RPBE run on (1 0 0) AlCo3Mn2 surface (Cmmm) finished: work function = 4.51 eV
r2SCAN run on (1 1 1) NiTbGe2 surface (Cmcm), NSP calculation finished: work function = 4.21 eV
r2SCAN run on (2 0 -1) CoHf2As surface (P21/m) finished: work function = 3.82 eV
r2SCAN run on (0 1 0) Sn3Ni2Ca3 surface (Cmcm), NSP calculation finished: work function = 2.67 eV
r2SCAN run on (1 3 0) Ti4YN6 surface (Cmcm) finished: work function = 2.88 eV
r2SCAN run on MgRh2Si (Fm-3m), (210) surface finished: work function = 3.75 eV
r2SCAN run on (0 1 0) AlHfScSi2 surface (Imm2) finished: work function = 4.41 eV
r2SCAN run on Ca2Pt4Zn3 (Cmce), (110) surface finished: work function = 3.93 eV
r2SCAN+D4 run on (2 0 -1) As2TeS6 surface (C2/m) finished: work function = 5.87 eV
PBEsol run on HfMoGe (Pnma), (112) surface finished: work function = 4.28 eV
r2SCAN run on (10-10) Cu2Ni surface (P-3m1) finished: work function = 4.59 eV
r2SCAN run on (1 0 1) Zn4SrGe3 surface (P4/mmm) finished: work function = 2.95 eV
r2SCAN run on (0 0 1) Ga3Zr5 surface (I4/mcm) finished: work function = 3.72 eV
r2SCAN run on (1 0 1) Ni3Ca2Si2 surface (Pmma), NSP calculation finished: work function = 3.09 eV
r2SCAN run on Nd3CuGe2 (Pnma), (102) surface finished: work function = 2.88 eV
r2SCAN+rVV10 run on (1 1 -1) BiTeSe4 surface (P2/m) finished: work function = 5.12 eV